Simulation summary

r2SCAN+rVV10//rev-vdW-DF2 predicts that the reaction Ni(dmap)* → Ni(CH3N(CH3)CH2C(CH3)O)* + H* on Ni/Si-terminated NiSi(111) (dmap: 1-dimethylamino-2-propoxide) (remark: this method puts whole depositions too far uphill) has a ΔE_rxn (species adsorbed separately) of 0.34 eV.
B3LYP-D4/C-PCM gives the second transition state of H3PO4-aided water attack on the SiO2 model cluster Si(OH)3-OSiH3 in aqueous solution (Si–O cleavage pathway) (3 further explicit waters, etchant at 1 mol/L, associative path; at this point: H transfer) a Si-O bond distance (bond to the leaving group) of 1.744 angstrom and an unsigned wavenumber of the imaginary mode of 531 cm^-1.
LAK on r2SCAN geometries gives an O atom (bonded to 1 In, 1 Ga and 1 Zn; 3.77 Å from the defect) at an O vacancy holding two H (charge +2; as one H on metal and a hydroxyl; the missing O was bonded to 2 In and 1 Ga; nearest metals Ga at 1.8 Å, In at 2.2 Å, In at 2.4 Å, Ga at 3.4 Å and Zn at 3.5 Å) in amorphous InGaZnO_x (In/Ga/Zn molar ratio 3/1/2) (remark: such values missed their lab check; a learned potential made the glass) a ¹⁷O C_Q of 4.26 MHz.
PBE0-D3(BJ)//ωB97X-D3(BJ) predicts that the gas-phase dissociative ionization e⁻ + SnMe3(iPr) → SnMe3⁺ + iPr + 2 e⁻ (remark: not checked against measurements) has a thermochemical threshold at 0 K of 8.80 eV.
B3LYP-D4/C-PCM gives the second transition state in the aqueous cleavage of the Si-O bond of Si(OH)3-OAs(OH)2 (a cluster model of arsenic-doped oxide) by acid hydrolysis with H3O⁺ (3 further explicit waters, etchant at 1 mol/L, associative path; at this point: Si-O breaks and H transfer) a Si-O bond distance (bond to the leaving group) of 1.994 angstrom and an unsigned wavenumber of the imaginary mode of 401 cm^-1.
RPBE on rescaled r2SCAN geometries gives an added carbon atom in amorphous Ru50Ta50 (in one cell, at the highest saddle of the easiest endless path, with nearby atoms Ta 2.07, Ta 2.12, Ta 2.17, Ta 2.19, Ru 2.20 Å away, without zero-point energy) (remark: not checked against measurements; for H in metallic glasses such barriers are mostly above the measured ones; a learned potential made the glass) an activation energy of permeation (per atom, from diamond) of 0.74 eV and an activation energy for diffusion of 1.48 eV.
PBE0-D3(BJ)/SMD//B3LYP-D4 predicts that the reaction H2O2 + Si(OH)3(OSiF3) → SiF3(OOH) + Si(OH)4 in aqueous solution (pure water as a continuum only, non-dissociated solutes at 1 mol/L) (remark: checked against only a few measurements) has a ΔG_rxn at 25 °C of 42.5 kJ mol⁻¹.
harmonic transition-state theory on optB88-vdW//rev-vdW-DF2 predicts that CHC(C)C(a) → CHCC(a) + C(a) on the ruthenium (10-15) surface (remark: the same calculation in rev-vdW-DF2 missed its lab check on barriers) has a 200 °C forward rate constant, log10(k/s⁻¹) of 6.4, a 300 °C forward rate constant, log10(k/s⁻¹) of 7.6, a 400 °C forward rate constant, log10(k/s⁻¹) of 8.5 and a 300 °C reverse rate constant per site at unit coverages, log10(k/s⁻¹) of -3.2.
RPBE//rev-vdW-DF2 predicts that the reaction Mo((CH3)3CN)(NH2)* → Mo((CH3)3CN)* + NH2* on Mo/N-terminated β-Mo2N(001) (remark: this method puts whole depositions too far uphill; the program warned about an electronic state) has a ΔE_rxn (species adsorbed separately) of 1.15 eV.
ωB97M-V//r2SCAN+rVV10 predicts that the reaction Ba* + F* + Hacac(g) → Ba(acac)* + HF(g) at a top Ba atom (originally bonded to 7 F) on BaF2(111) surface (cell area 1.48 nm²) (remark: not checked against measurements) has a reaction energy for uptake of the ligand of 0.16 eV.
DFT-PBEsol predicts that B1 MgO has a shortest O–Mg distance around O (×6) of 2.10 angstrom and an O–Mg stretching force constant for the 6 nearest Mg neighbors of 1.3 eV/Å².
rev-vdW-DF2 gives the (11-20) surface plane of NbSi2 [P6_422] (outer planes as cut: Si2/Nb2Si2/NbSi2/Si2 at depths of 0.0/0.1/1.3/2.4 Å) (remark: not checked against measurements) a surface energy σ of 2.21 J m⁻².
r2SCAN+rVV10 predicts that a vacuum-separated ZrO2 (100) slab containing 6 cation planes and constructed from the non-centrosymmetric orthorhombic structure (space group Pca2_1) (top and bottom surfaces each losing 1 O per 26 Å² cell and gaining 2 F per O lost, polar direction c) (remark: not checked against measurements) has an average nearest-neighbour bond length in cation plane 1 counted inwards from the surface (mean of upper and lower faces) of 2.094 angstrom, an average nearest-neighbour bond length in cation plane 2 counted inwards from the surface (mean of upper and lower faces) of 2.141 angstrom and an average nearest-neighbour bond length in cation plane 3 counted inwards from the surface (mean of upper and lower faces) of 2.145 angstrom.
ωB97M-V/SMD//B3LYP-D4 gives the aqueous oxidation of the Si-B bond of Si(OH)3-BH3⁻ (a cluster model of boron-doped silicon) by H2O2 (3 additional explicit water molecules, 1 M etchant, single-step oxidation) (remark: this method missed its lab check; the change with temperature is unreliable; B3LYP-D4 and ωB97M-V disagree, so the saddle may be misplaced; probably too high, as this functional overestimates saddles with a long O-O bond) a Gibbs free energy barrier at 80 °C (largest rise from the reactants or any preceding minimum) of 154.0 kJ mol⁻¹ and a lg(k/s⁻¹) per bond from Eyring theory at 80 °C and c(etchant) = 1 mol/L of -9.9.
ωB97X-D3(BJ) gives gaseous BiOCl⁻ (doublet, anion of: chlorooxobismuth) a q_Hirshfeld(Bi) of 0.04 e, a q_Hirshfeld(O) of -0.59 e, a q_Hirshfeld(Cl) of -0.46 e, a Hirshfeld spin density on Bi of 0.72, a Hirshfeld spin density on O of 0.25 and a Hirshfeld spin density on Cl of 0.03.
PBE0-D3(BJ)//ωB97X-D3(BJ) predicts that the removal of one fluorine atom from an isolated NbF5(CO) molecule to leave NbF4(CO) (remark: not checked against measurements) has a dissociation energy at 0 K of 5.04 eV.
r2SCAN+rVV10 gives (1-ethyl-1,4-cyclohexadiene)(ethylbenzene)ruthenium adsorbed on methylated amorphous SiO2 as a model for SiOCH, with 2.8 Si–CH3 nm⁻² and 1.4 OH nm⁻² (supercell area of 1.45 nm²) (remark: one patch of a glass that a learned potential made; the slab may have a lower form) an adsorption-induced dipole moment per cell, positive if its positive end points away from the surface of 0.22 e Å, a ZPE correction to the adsorption energy of 0.04 eV and a ΔS_ads^harm at 250 °C, 1 bar of -201 J/(mol K).
scalar-relativistic LDA gives an isolated pair of neutral Ne and Ca atoms (lowest electronic state found, relative to the separate atoms) (remark: not checked against measurements) an E_int at R = 0.4 Å of 937.3 eV, an E_int at R = 0.45 Å of 699.7 eV, an E_int at R = 0.5 Å of 515.7 eV, an E_int at R = 0.6 Å of 285.1 eV, an E_int at R = 0.7 Å of 166.9 eV and an E_int at R = 0.8 Å of 104.5 eV.
transition-state theory on r2SCAN+rVV10 predicts that the reaction SiH2Cl2(g) → SiHCl2* + H* (dissociative adsorption) at two bonded surface atoms (bare Si and bare Si) on otherwise H-covered Si(110) (1.25 nm² cell) (remark: this method missed its lab check on barriers) has a lg(r/s⁻¹) per free surface site, gas → TS, 1 Torr, 400 °C of 1.4, a lg(r/s⁻¹) per free surface site, gas → TS, 1 Torr, 600 °C of 1.4, a lg(r/s⁻¹) per free surface site, gas → TS, 1 Torr, 800 °C of 1.4, a lg(r/s⁻¹) per free surface site, gas → TS, 1 Torr, 1000 °C of 1.4, a log10 of the rate constant in s⁻¹ from the adsorbed state at 400 °C of 9.7 and a log10 of the rate constant in s⁻¹ from the adsorbed state at 600 °C of 10.2.
DFT-r2SCAN gives the 13 O atoms (those within 4 Å of the defect) at an O vacancy holding one H (charge +1; as H on metal; the missing O was bonded to 2 In, 1 Ga and 1 Zn; nearest metals In at 1.8 Å, Zn at 2.2 Å, Ga at 2.2 Å, In at 2.5 Å and Zn at 3.4 Å) in amorphous In-Ga-Zn oxide (In:Ga:Zn = 1:3:6) (remark: not checked against measurements; a learned potential made the glass; includes a lasting rearrangement of the glass; without the cell's charged background, about 0.2 eV higher per unit of positive charge) a site-averaged initial-state O 1s CLBE shift relative to the same sites without the defect of 0.16 eV.
r2SCAN+rVV10 gives the reaction Si-N + H2O → Si-OH + H-N of one molecule with one Si-N bond in amorphous Si2N2O (at one 1.87 Å bond picked for a low product, with the attacked Si bonded to 1 O and 3 N, and the leaving N to 3 Si at angles of 89° and 153° to the bond, with the molecule beside it, before it reacts) (remark: a learned potential made the glass) a Bader charge on the attacked Si atom of 3.10 e, a Bader charge on the leaving N atom of -2.27 e, a Bader effective charge of the O atom originating from the molecule of -1.27 e and a Bader effective charge of the H atom that undergoes transfer of 0.64 e.
scalar-relativistic PBE0 gives a neutral C atom interacting with a neutral I atom in vacuum (collision treated classically, repulsive wall only, lowest state found, as a function of relative translational energy) (remark: not checked against measurements) an elastic momentum-transfer cross section Qm at 100 eV of 3.08 Å², an elastic momentum-transfer cross section Qm at 300 eV of 1.72 Å², an elastic momentum-transfer cross section Qm at 1000 eV of 0.802 Å² and an elastic momentum-transfer cross section Qm at 3000 eV of 0.345 Å².
ωB97M-V//ωB97X-D3(BJ) gives the gas-phase dissociation Ru(O2CH)2⁺ → Ru(O2CH) + O2CH⁺ (rearranged) (remark: not checked against measurements) a ΔE of dissociation at 0 K of 3.23 eV.
ωB97X-D3(BJ) gives the gas-phase reaction HCl + Si(OSiH3)3 → H + SiCl(OSiH3)3 (second reactant: a molecular model of an E′ centre, which is a threefold Si with an unpaired electron; surface modeled: silica) a ΔS‡(298 K, 1 bar) relative to separated reactants on the doublet surface of -145.7 J/(mol K) and a ZPVE term in the enthalpy barrier for the doublet channel with respect to infinitely separated reactants of -3.4 kJ mol⁻¹.